Relaxed structures from a DFT study of these cases:
- N on C's site with added H near the interface of nitrided SiO2 on the polar faces of 4H-SiC
- N on C's site near the interface of nitrided SiO2 on the polar faces of 4H-SiC

They can include metastable forms and reference structures, such as a clean host or a free molecule. Learned potentials proposed many of the starting structures, and made any amorphous part.

A periodic cell (C82H4N14O62Si122), relaxed in r2SCAN:
284
Lattice="11.0972 0 0 -0.4268 11.089 0 -0.4669 -0.38 26.8402" pbc="T T T"
C 7.99 0.698 0.543
C 2.031 2.054 0.714
C 3.293 7.282 0.691
C 0.215 7.943 0.682
C 10.135 2.935 0.795
C 6.346 6.51 0.751
N 5.011 1.372 0.92
C 1.221 5.053 0.861
N 8.381 8.781 0.882
N 5.412 9.56 0.862
N 2.456 10.245 0.938
N 10.549 10.966 0.894
N 7.1 3.602 0.967
N 4.199 4.279 0.967
N 9.256 5.818 1
Si 9.735 1.13 1.308
Si 5.034 7.848 1.279
Si 2 8.546 1.33
Si 10.052 9.283 1.294
Si 7.11 10.002 1.253
Si 1.582 0.318 1.361
Si 6.686 1.898 1.351
Si 3.764 2.583 1.361
Si 0.769 3.328 1.426
Si 8.782 4.131 1.43
Si 5.848 4.771 1.433
Si 2.95 5.509 1.424
Si 8.055 7.071 1.401
Si 4.145 10.753 1.361
Si -0.152 6.245 1.463
C 1.584 0.372 3.248
C 9.69 1.128 3.211
C 6.716 1.851 3.24
C 5 7.767 3.194
C 1.999 8.491 3.225
C 10.133 9.233 3.207
C 7.136 10.024 3.182
C 4.149 10.728 3.246
C 3.719 2.586 3.255
C 0.751 3.329 3.29
C 8.838 4.083 3.296
C 5.862 4.823 3.297
C 2.889 5.558 3.29
C -0.113 6.283 3.313
C 7.987 7.052 3.274
Si 8.845 10.481 3.845
Si 6.283 0.134 3.877
Si 3.294 0.863 3.89
Si 0.307 1.599 3.884
Si 8.414 2.348 3.888
Si 5.433 3.085 3.896
Si 2.46 3.823 3.91
Si 10.553 4.557 3.921
Si 7.563 5.324 3.919
Si 4.59 6.057 3.902
Si 1.597 6.78 3.905
Si 9.697 7.533 3.904
Si 6.707 8.292 3.857
Si 3.717 9 3.861
Si 0.728 9.733 3.872
C 6.283 0.132 5.777
C 3.297 0.867 5.783
C 0.308 1.601 5.775
C 8.419 2.346 5.78
C 5.439 3.088 5.783
C 2.455 3.828 5.79
C 10.555 4.566 5.799
C 7.565 5.321 5.799
C 4.587 6.057 5.788
C 1.595 6.784 5.793
C 9.697 7.532 5.79
C 6.703 8.277 5.764
C 3.719 8.997 5.768
C 0.735 9.73 5.77
C 8.845 10.474 5.752
Si 1.589 0.364 6.399
Si 9.697 1.105 6.393
Si 6.714 1.855 6.411
Si 3.734 2.594 6.406
Si 0.742 3.33 6.403
Si 8.84 4.08 6.404
Si 5.86 4.819 6.417
Si 2.883 5.556 6.41
Si -0.12 6.3 6.412
Si 7.987 7.046 6.416
Si 5.004 7.778 6.411
Si 2.015 8.505 6.416
Si 10.126 9.252 6.412
Si 7.137 9.992 6.402
Si 4.148 10.722 6.409
C 1.593 0.358 8.281
C 9.696 1.101 8.271
C 6.711 1.859 8.3
C 3.74 2.598 8.282
C 0.742 3.334 8.279
C 8.835 4.087 8.275
C 5.857 4.818 8.305
C 2.886 5.554 8.287
C -0.123 6.308 8.292
C 7.992 7.045 8.31
C 5.004 7.771 8.302
C 2.016 8.501 8.313
C 10.131 9.256 8.309
C 7.136 9.989 8.294
C 4.145 10.719 8.306
Si -0.111 -0.107 8.94
Si 7.99 0.624 8.929
Si 5.002 1.361 8.931
Si 2.039 2.079 8.883
Si 10.101 2.837 8.864
Si 7.139 3.588 8.932
Si 4.153 4.321 8.941
Si 1.172 5.087 8.891
Si 9.276 5.803 8.932
Si 6.285 6.543 8.94
Si 3.301 7.269 8.946
Si 8.424 8.773 8.946
Si 5.43 9.49 8.941
Si 0.308 8.022 8.961
Si 2.436 10.22 8.954
C 2.048 2.071 10.739
C 10.09 2.84 10.71
C -0.106 -0.09 10.843
C 7.983 0.63 10.819
C 4.992 1.36 10.825
C 7.145 3.595 10.829
C 4.159 4.322 10.85
C 1.172 5.098 10.754
C 9.28 5.804 10.835
C 6.294 6.542 10.838
C 3.297 7.256 10.847
C 8.43 8.787 10.842
C 5.422 9.479 10.84
C 0.303 8.022 10.885
C 2.427 10.2 10.871
Si 0.732 3.325 11.172
Si 9.696 1.153 11.435
Si 6.698 1.868 11.438
Si 8.874 4.065 11.44
Si 8.008 7.058 11.444
Si 4.139 10.718 11.449
Si 1.603 0.391 11.491
Si 3.705 2.595 11.455
Si 5.875 4.82 11.475
Si 2.856 5.529 11.482
Si -0.112 6.277 11.484
Si 5.002 7.744 11.481
Si 2.012 8.466 11.507
Si 10.139 9.295 11.508
Si 7.125 10.003 11.462
C 0.714 3.325 12.898
C 9.678 1.204 13.31
C 6.66 1.884 13.308
C 8.021 7.078 13.316
N 2.126 8.313 13.291
C 7.087 10.024 13.348
C 4.101 10.69 13.338
C 1.623 0.492 13.401
C 3.693 2.614 13.363
C 8.901 4.068 13.365
C 5.911 4.836 13.396
C 2.834 5.484 13.43
C -0.108 6.288 13.434
C 4.987 7.716 13.408
C 10.094 9.346 13.408
Si 6.219 0.154 13.942
Si 8.383 2.37 13.92
Si 2.204 3.72 13.892
Si -0.366 4.396 13.905
Si 7.668 5.348 13.919
Si 3.67 8.947 13.872
Si 3.316 0.893 13.97
Si 0.317 1.818 13.977
Si 5.411 3.133 13.982
Si 4.558 5.962 14.047
Si 1.597 6.744 14.018
Si 9.709 7.628 13.955
Si 6.707 8.278 13.971
Si 8.777 10.596 14.007
Si 0.15 10.453 14.448
C 0.744 3.331 15.22
O 7.942 5.464 15.544
H 6.715 8.256 15.454
O 3.458 8.933 15.496
O 3.557 0.965 15.622
O 8.333 2.198 15.565
O 8.377 10.707 15.627
N 6.212 0.428 15.688
O 4.537 5.706 15.702
N 9.557 7.777 15.693
N 5.322 3.116 15.751
N 1.579 6.852 15.827
N 0.785 9.527 16.068
Si 7.824 0.781 16.205
Si 4.978 1.479 16.279
H 0.737 3.321 16.311
Si 2.207 8.378 16.322
Si 8.98 6.316 16.429
H 0.958 10.374 16.62
Si 4.989 4.511 16.73
O 10.347 5.44 16.719
Si 10.409 8.729 16.818
Si 0.601 6.243 17.179
O 6.11 5.186 17.71
O 8.217 6.795 17.744
O 7.829 0.915 17.787
O 3.898 3.955 17.846
O 0.029 7.655 17.795
O 2.683 8.345 17.84
O 4.849 1.52 17.901
O 9.689 9.655 17.91
Si 6.87 6.357 18.519
O 1.182 5.639 18.593
O 5.954 7.686 18.705
O 0.296 0.607 18.803
Si 3.972 2.605 18.755
O 2.494 1.985 18.967
Si 7.586 0.431 19.293
O 2.063 10.385 19.296
Si 9.979 10.487 19.267
Si 2.498 8.824 19.369
O 6.032 10.348 19.363
Si 1.733 0.713 19.558
O 8.997 -0.134 19.813
Si 5.551 8.84 19.771
O 7.445 5.811 19.92
Si 0.695 6.354 20.019
O 3.958 8.792 20.039
O 10.154 6.195 20.108
O 1.445 7.82 20.091
O 7.357 1.772 20.158
O 4.604 2.81 20.219
O -0.41 9.806 20.589
Si 8.804 5.527 20.753
O 8.911 3.901 20.893
O 1.444 0.822 21.157
O 6.25 8.434 21.161
Si 7.887 2.729 21.364
O 1.204 5.637 21.384
Si 5.106 2.622 21.742
Si 0.204 10.669 21.849
O 6.516 3.408 21.923
O 5.431 1.081 22.153
O 8.57 6.177 22.203
O 7.623 10.41 22.159
O 8.616 1.84 22.508
Si 6.62 9.205 22.519
O 3.95 3.112 22.742
O 10.531 0.094 22.776
O 1.247 9.89 22.811
Si 8.966 0.338 23.007
Si 1.291 5.778 22.993
O 5.319 9.819 23.244
O 2.344 6.921 23.434
Si 5.278 0.243 23.532
Si 7.732 6.614 23.495
O 7.337 8.168 23.485
O 1.821 4.373 23.561
O 6.403 5.703 23.656
O -0.105 6.128 23.715
O 3.714 0.217 23.856
Si 3.176 3.658 24.041
Si 2.036 10.348 24.164
O 8.616 0.008 24.569
O 4.591 7.31 24.672
O 6.137 0.873 24.774
O 4.206 4.671 24.767
Si 5.301 5.856 24.82
O 8.639 6.518 24.807
Si 2.995 7.514 24.783
O 2.58 9.05 24.929
O 1.507 0.123 25.127
O 2.648 2.526 25.067
Si 10.133 6.043 25.089
O -0.053 2.147 25.204
O 8.273 2.365 25.345
O 9.996 4.46 25.45
Si 7.598 0.865 25.516
Si 1.423 1.645 25.684
Si 9.739 2.905 25.819
O 2.537 6.691 26.112
O -0.28 7.14 26.109
O 6.132 5.862 26.198
H 0.799 4.677 26.611

A periodic cell (C82H4N14O62Si122), relaxed in r2SCAN:
284
Lattice="11.0972 0 0 -0.4268 11.089 0 -0.4669 -0.38 26.8402" pbc="T T T"
C 7.991 0.697 0.545
C 2.033 2.053 0.713
C 3.294 7.283 0.692
C 0.216 7.941 0.684
C 10.136 2.934 0.796
C 6.347 6.509 0.751
N 5.012 1.37 0.922
C 1.222 5.051 0.862
N 8.382 8.78 0.885
N 5.413 9.559 0.864
N 2.457 10.243 0.939
N 10.55 10.964 0.895
N 7.102 3.601 0.97
N 4.2 4.278 0.968
N 9.258 5.817 1.002
Si 9.736 1.129 1.309
Si 5.035 7.846 1.281
Si 2.002 8.544 1.332
Si 10.053 9.282 1.296
Si 7.111 10 1.255
Si 1.583 0.317 1.361
Si 6.687 1.896 1.354
Si 3.765 2.582 1.362
Si 0.77 3.326 1.427
Si 8.783 4.129 1.432
Si 5.849 4.77 1.434
Si 2.951 5.508 1.424
Si 8.056 7.069 1.402
Si 4.146 10.751 1.362
Si -0.151 6.243 1.466
C 1.586 0.37 3.249
C 9.691 1.126 3.212
C 6.718 1.849 3.243
C 5.002 7.765 3.196
C 2 8.489 3.228
C 10.134 9.231 3.209
C 7.137 10.021 3.184
C 4.15 10.725 3.248
C 3.72 2.583 3.257
C 0.752 3.326 3.292
C 8.839 4.081 3.298
C 5.864 4.821 3.299
C 2.89 5.556 3.291
C -0.112 6.28 3.315
C 7.988 7.049 3.276
Si 8.846 10.479 3.847
Si 6.284 0.132 3.878
Si 3.295 0.861 3.891
Si 0.308 1.596 3.886
Si 8.415 2.345 3.89
Si 5.434 3.082 3.898
Si 2.461 3.821 3.911
Si 10.555 4.555 3.923
Si 7.564 5.321 3.921
Si 4.591 6.055 3.904
Si 1.599 6.778 3.907
Si 9.698 7.531 3.906
Si 6.708 8.289 3.859
Si 3.718 8.998 3.863
Si 0.73 9.731 3.874
C 6.284 0.128 5.78
C 3.298 0.863 5.785
C 0.309 1.598 5.777
C 8.421 2.343 5.782
C 5.44 3.085 5.785
C 2.456 3.825 5.792
C 10.557 4.563 5.802
C 7.566 5.317 5.801
C 4.588 6.054 5.79
C 1.596 6.781 5.796
C 9.698 7.529 5.793
C 6.705 8.273 5.766
C 3.72 8.994 5.77
C 0.736 9.727 5.773
C 8.847 10.471 5.754
Si 1.59 0.361 6.402
Si 9.699 1.101 6.395
Si 6.715 1.852 6.413
Si 3.735 2.591 6.408
Si 0.744 3.327 6.406
Si 8.842 4.077 6.407
Si 5.861 4.815 6.419
Si 2.884 5.552 6.412
Si -0.118 6.297 6.416
Si 7.989 7.043 6.418
Si 5.005 7.774 6.413
Si 2.017 8.502 6.419
Si 10.128 9.249 6.416
Si 7.138 9.989 6.403
Si 4.149 10.719 6.411
C 1.594 0.354 8.284
C 9.698 1.098 8.273
C 6.713 1.855 8.301
C 3.74 2.594 8.285
C 0.744 3.329 8.282
C 8.836 4.084 8.278
C 5.859 4.813 8.308
C 2.886 5.549 8.291
C -0.121 6.304 8.297
C 7.994 7.04 8.313
C 5.005 7.767 8.305
C 2.018 8.497 8.316
C 10.133 9.252 8.313
C 7.138 9.985 8.295
C 4.146 10.715 8.31
Si -0.109 -0.111 8.946
Si 7.992 0.62 8.929
Si 5.003 1.358 8.931
Si 2.039 2.074 8.89
Si 10.104 2.834 8.867
Si 7.142 3.584 8.935
Si 4.155 4.316 8.943
Si 1.173 5.081 8.897
Si 9.278 5.799 8.937
Si 6.287 6.538 8.941
Si 3.301 7.265 8.948
Si 8.425 8.769 8.949
Si 5.433 9.485 8.94
Si 0.309 8.018 8.966
Si 2.436 10.216 8.957
C 2.048 2.064 10.746
C 10.091 2.838 10.712
C -0.105 -0.093 10.847
C 7.983 0.626 10.818
C 4.993 1.357 10.826
C 7.148 3.59 10.833
C 1.174 5.091 10.761
C 9.283 5.8 10.841
C 6.297 6.536 10.841
C 8.432 8.782 10.843
C 5.426 9.474 10.842
C 4.161 4.315 10.851
C 3.298 7.25 10.852
C 0.304 8.018 10.893
C 2.428 10.195 10.877
Si 0.732 3.318 11.185
Si 9.696 1.152 11.437
Si 6.701 1.863 11.438
Si 8.877 4.061 11.447
Si 8.011 7.054 11.448
Si 4.143 10.717 11.437
Si 1.6 0.386 11.511
Si 3.704 2.59 11.458
Si 5.877 4.813 11.476
Si 2.858 5.518 11.484
Si -0.109 6.272 11.495
Si 5.006 7.737 11.473
Si 2.01 8.461 11.506
Si 10.138 9.295 11.521
Si 7.132 10 11.464
C 0.71 3.308 12.91
C 9.671 1.208 13.302
C 6.658 1.879 13.311
C 8.023 7.072 13.319
N 2.143 8.304 13.308
C 4.109 10.688 13.335
C 1.628 0.478 13.416
C 3.696 2.609 13.367
C 8.901 4.066 13.374
C 5.915 4.83 13.395
C 2.84 5.47 13.428
C -0.1 6.285 13.445
C 4.995 7.71 13.418
C 10.099 9.348 13.406
C 7.098 10.024 13.35
Si 3.683 8.946 13.782
Si 6.233 0.151 13.935
Si 8.384 2.364 13.92
Si 2.2 3.705 13.899
Si -0.363 4.385 13.915
Si 7.67 5.344 13.926
Si 3.311 0.89 13.968
Si 0.31 1.783 13.998
Si 5.412 3.128 13.981
Si 4.56 5.945 14.048
Si 1.609 6.722 14.032
Si 9.713 7.634 13.964
Si 6.724 8.28 13.968
Si 8.81 10.6 14.007
Si 0.173 10.436 14.508
C 0.747 3.324 15.232
H 6.698 8.265 15.455
O 3.399 8.977 15.503
O 3.582 0.943 15.616
O 8.316 2.179 15.565
O 7.929 5.456 15.553
O 8.386 10.692 15.63
N 6.204 0.391 15.698
O 4.555 5.703 15.704
N 9.511 7.779 15.695
N 5.333 3.111 15.752
N 1.636 6.819 15.827
N 0.688 9.499 15.936
H 4.067 9.393 16.075
Si 7.83 0.759 16.209
Si 4.984 1.483 16.28
H 0.747 3.319 16.324
Si 8.969 6.323 16.429
Si 1.965 8.439 16.352
Si 4.997 4.506 16.736
O 10.345 5.456 16.718
Si 10.42 8.782 16.754
Si 0.616 6.232 17.153
O 6.11 5.18 17.724
O 0.138 7.709 17.7
O 7.823 0.9 17.789
O 3.899 3.95 17.843
O 8.227 6.772 17.765
O 2.696 8.514 17.778
O 4.835 1.513 17.9
O 9.667 9.599 17.923
Si 6.875 6.349 18.53
O 1.172 5.643 18.582
O 5.966 7.688 18.697
O 0.288 0.586 18.791
Si 3.961 2.602 18.757
O 2.475 2.007 18.975
Si 7.597 0.42 19.3
Si 9.982 10.46 19.251
Si 2.498 8.868 19.352
O 6.033 10.342 19.364
O 2.097 10.43 19.394
Si 1.707 0.734 19.563
O 9.003 -0.152 19.812
Si 5.555 8.833 19.772
O 7.437 5.814 19.94
Si 0.694 6.369 20.003
O 1.451 7.831 20.032
O 3.962 8.764 20.007
O 10.152 6.211 20.094
O 7.372 1.767 20.157
O 4.609 2.803 20.215
O -0.405 9.796 20.586
Si 8.81 5.534 20.754
O 8.92 3.907 20.891
O 1.38 0.866 21.157
O 6.24 8.428 21.169
Si 7.899 2.729 21.362
O 1.204 5.67 21.377
Si 5.115 2.618 21.738
Si 0.192 10.677 21.84
O 6.524 3.406 21.916
O 5.44 1.078 22.152
O 8.583 6.182 22.207
O 7.6 10.421 22.156
O 8.629 1.841 22.507
Si 6.611 9.206 22.523
O 3.962 3.109 22.741
O 10.517 0.06 22.787
O 1.258 9.912 22.792
Si 8.958 0.334 23.007
Si 1.296 5.788 22.987
O 5.31 9.817 23.252
O 2.348 6.927 23.434
Si 5.279 0.246 23.533
O 1.829 4.377 23.535
Si 7.738 6.62 23.496
O 7.342 8.174 23.483
O 6.407 5.71 23.655
O -0.099 6.127 23.719
O 3.715 0.232 23.856
Si 3.179 3.662 24.031
Si 2.038 10.36 24.153
O 8.606 0.005 24.569
O 4.595 7.316 24.675
O 6.134 0.876 24.778
O 4.205 4.678 24.759
Si 5.303 5.86 24.818
O 8.644 6.523 24.808
Si 2.999 7.524 24.782
O 2.582 9.06 24.918
O 1.508 0.129 25.122
O 2.642 2.538 25.063
Si 10.136 6.044 25.09
O -0.054 2.149 25.204
O 8.272 2.364 25.346
Si 7.596 0.866 25.518
O 9.994 4.46 25.45
Si 1.424 1.649 25.681
Si 9.738 2.905 25.82
O 2.538 6.701 26.111
O -0.277 7.138 26.112
O 6.131 5.86 26.198
H 0.799 4.676 26.612

A periodic cell (C82H4N14O62Si122, charge +2), relaxed in HSE06:
284
Lattice="11.0972 0 0 -0.4268 11.089 0 -0.4669 -0.38 26.8402" pbc="T T T"
C 7.989 0.7 0.565
C 2.031 2.06 0.734
C 3.289 7.291 0.71
C 0.205 7.944 0.7
C 10.131 2.937 0.823
C 6.339 6.516 0.766
C 1.215 5.058 0.889
N 8.374 8.786 0.915
N 5.406 9.566 0.895
N 10.545 10.969 0.924
N 5.008 1.376 0.952
N 7.096 3.607 0.998
N 4.195 4.283 1
N 9.249 5.823 1.035
N 2.451 10.248 0.968
Si 9.731 1.132 1.327
Si 5.028 7.854 1.302
Si 1.992 8.549 1.348
Si 10.046 9.287 1.313
Si 7.104 10.007 1.273
Si 1.578 0.323 1.376
Si 6.683 1.901 1.369
Si 3.761 2.588 1.382
Si 0.766 3.33 1.443
Si 2.947 5.516 1.443
Si 8.047 7.076 1.421
Si 4.14 10.757 1.382
Si 8.776 4.135 1.45
Si 5.843 4.777 1.452
Si -0.16 6.248 1.486
C 9.684 1.132 3.233
C 4.993 7.773 3.218
C 1.992 8.496 3.247
C 10.126 9.238 3.228
C 7.129 10.029 3.204
C 1.578 0.378 3.268
C 6.711 1.855 3.262
C 3.713 2.591 3.279
C 0.747 3.333 3.312
C 8.832 4.087 3.32
C 5.856 4.828 3.321
C 2.882 5.564 3.313
C -0.12 6.287 3.339
C 7.978 7.056 3.297
C 4.142 10.732 3.271
Si 6.276 0.139 3.887
Si 3.287 0.869 3.9
Si 0.3 1.603 3.893
Si 8.407 2.351 3.898
Si 5.427 3.089 3.906
Si 2.454 3.829 3.921
Si 10.547 4.559 3.931
Si 7.557 5.328 3.929
Si 4.584 6.063 3.913
Si 1.591 6.786 3.916
Si 9.689 7.538 3.913
Si 6.698 8.298 3.868
Si 3.709 9.005 3.871
Si 0.721 9.738 3.88
Si 8.838 10.485 3.853
C 6.275 0.137 5.793
C 3.289 0.873 5.799
C 0.3 1.606 5.79
C 8.411 2.35 5.795
C 5.432 3.092 5.799
C 2.447 3.834 5.81
C 10.548 4.568 5.816
C 7.557 5.324 5.814
C 4.58 6.063 5.805
C 1.587 6.79 5.811
C 9.687 7.537 5.804
C 6.694 8.282 5.782
C 3.71 9.003 5.785
C 0.726 9.735 5.784
C 8.835 10.479 5.765
Si 1.581 0.369 6.393
Si 9.688 1.109 6.389
Si 6.706 1.859 6.413
Si 3.728 2.599 6.407
Si 0.735 3.333 6.405
Si 8.831 4.083 6.403
Si 5.852 4.822 6.416
Si 2.876 5.563 6.41
Si -0.13 6.304 6.405
Si 7.977 7.049 6.413
Si 4.994 7.784 6.412
Si 2.007 8.513 6.413
Si 10.116 9.257 6.405
Si 7.128 9.998 6.401
Si 4.14 10.729 6.407
C 1.583 0.364 8.285
C 9.688 1.104 8.277
C 6.705 1.863 8.312
C 3.732 2.603 8.295
C 0.735 3.336 8.298
C 8.825 4.089 8.284
C 5.847 4.821 8.315
C 2.877 5.563 8.302
C -0.135 6.31 8.294
C 7.979 7.045 8.316
C 4.991 7.778 8.316
C 2.004 8.512 8.326
C 10.118 9.26 8.312
C 7.126 9.995 8.305
C 4.138 10.727 8.318
Si -0.12 -0.103 8.921
Si 7.985 0.63 8.924
Si 4.997 1.368 8.929
Si 2.035 2.079 8.876
Si 10.089 2.837 8.857
Si 7.13 3.593 8.927
Si 4.145 4.326 8.935
Si 1.161 5.094 8.876
Si 9.264 5.804 8.92
Si 6.271 6.545 8.931
Si 3.287 7.281 8.937
Si 0.29 8.023 8.933
Si 8.409 8.772 8.927
Si 5.421 9.496 8.934
Si 2.429 10.237 8.937
C 2.045 2.068 10.747
C 10.082 2.836 10.713
C 1.161 5.108 10.749
C -0.111 -0.095 10.837
C 7.986 0.635 10.831
C 4.99 1.368 10.834
C 7.136 3.599 10.833
C 9.268 5.803 10.835
C 6.271 6.544 10.837
C 8.412 8.779 10.83
C 5.413 9.485 10.845
C 4.145 4.33 10.856
C 3.275 7.275 10.872
C 0.282 8.022 10.873
C 2.422 10.228 10.877
Si 0.727 3.331 11.13
Si 9.704 1.147 11.423
Si 6.699 1.874 11.431
Si 3.703 2.601 11.45
Si 8.863 4.063 11.427
Si 7.985 7.049 11.42
Si 1.986 8.501 11.419
Si 7.12 10.003 11.441
Si 4.147 10.731 11.442
Si 1.583 0.401 11.48
Si 5.863 4.822 11.466
Si 2.841 5.536 11.455
Si -0.127 6.274 11.457
Si 4.992 7.754 11.468
Si 10.107 9.288 11.451
C 0.732 3.325 12.861
C 9.727 1.171 13.33
C 6.678 1.883 13.306
C 7.986 7.059 13.292
N 1.972 8.487 13.344
C 7.109 10.008 13.335
C 4.122 10.705 13.342
C 3.684 2.619 13.369
C 8.903 4.054 13.356
C 5.9 4.831 13.396
C 2.82 5.522 13.411
C -0.13 6.276 13.443
C 4.948 7.717 13.403
C 10.119 9.306 13.37
C 1.601 0.4 13.486
Si 6.258 0.162 13.945
Si 0.349 1.835 13.886
Si 8.403 2.355 13.926
Si 2.203 3.725 13.875
Si -0.377 4.37 13.892
Si 7.659 5.329 13.913
Si 9.652 7.589 13.943
Si 3.705 8.99 13.896
Si 8.798 10.563 13.94
Si 3.337 0.896 14.004
Si 5.421 3.123 13.99
Si 4.557 5.952 14.037
Si 1.558 6.726 13.989
Si 6.694 8.27 13.961
Si 0.695 9.755 14.033
C 0.736 3.301 15.181
H 6.69 8.252 15.442
O 7.937 5.455 15.529
O 3.429 8.898 15.492
O 3.644 0.96 15.623
O 8.389 2.181 15.561
O 8.555 10.732 15.575
N 6.297 0.409 15.683
N 5.372 3.107 15.749
O 4.438 5.65 15.693
N 9.491 7.773 15.657
N 0.736 9.341 15.742
N 1.75 6.726 15.9
H 2.642 6.218 16.025
Si 7.921 0.749 16.197
Si 5.058 1.467 16.296
H 0.722 3.262 16.269
Si 2.125 8.497 16.341
Si 8.941 6.333 16.426
Si 5.007 4.483 16.743
O 10.327 5.457 16.703
Si 10.447 8.779 16.671
Si 0.543 6.215 17.263
O 0.095 7.706 17.649
O 6.111 5.221 17.669
O 8.199 6.809 17.741
O 7.904 0.857 17.769
O 3.921 3.932 17.844
O 2.627 8.457 17.829
O 9.833 9.708 17.814
O 4.897 1.524 17.903
Si 6.859 6.369 18.535
O 1.145 5.642 18.639
O 5.934 7.682 18.709
O 0.26 0.679 18.843
Si 3.991 2.581 18.77
O 2.504 1.989 18.945
Si 10.018 10.481 19.234
Si 7.612 0.368 19.277
O 5.998 10.347 19.311
O 2.045 10.429 19.35
Si 2.463 8.876 19.39
Si 1.706 0.757 19.58
O 8.549 10.768 19.745
Si 5.527 8.851 19.765
O 7.446 5.8 19.91
O 3.934 8.785 20.014
O 7.441 1.715 20.135
O 10.139 6.209 20.111
Si 0.673 6.374 20.085
O 1.412 7.835 20.057
O 4.613 2.781 20.228
O -0.367 9.836 20.568
O 8.925 3.884 20.849
Si 8.797 5.506 20.76
O 1.426 0.879 21.174
O 6.227 8.471 21.152
Si 7.919 2.702 21.342
O 1.193 5.671 21.428
Si 5.126 2.614 21.756
Si 0.213 10.699 21.85
O 6.545 3.389 21.87
O 5.45 1.081 22.177
O 8.563 6.127 22.214
O 7.621 10.427 22.158
O 8.64 1.842 22.506
Si 6.626 9.217 22.517
O 10.527 0.079 22.774
O 3.99 3.128 22.758
O 1.266 9.929 22.803
Si 8.969 0.339 23.017
Si 1.298 5.779 23.043
O 5.338 9.822 23.265
O 7.359 8.159 23.44
Si 7.734 6.606 23.5
O 2.342 6.923 23.472
Si 5.292 0.242 23.555
O 1.844 4.365 23.552
O 6.402 5.709 23.683
O -0.096 6.112 23.764
O 3.73 0.22 23.874
Si 3.196 3.661 24.052
Si 2.042 10.367 24.17
O 8.616 0.013 24.575
O 4.59 7.32 24.695
O 6.144 0.871 24.799
O 4.206 4.683 24.788
Si 5.298 5.867 24.842
O 8.642 6.532 24.811
Si 2.998 7.532 24.809
O 2.568 9.063 24.935
O 1.515 0.143 25.134
O 2.657 2.537 25.081
Si 10.123 6.046 25.124
O -0.044 2.171 25.233
O 8.281 2.36 25.37
Si 7.605 0.865 25.53
O 9.977 4.47 25.497
Si 1.432 1.66 25.696
Si 9.74 2.91 25.845
O 2.545 6.722 26.146
O 6.113 5.876 26.229
O -0.299 7.138 26.151
H 0.786 4.683 26.639
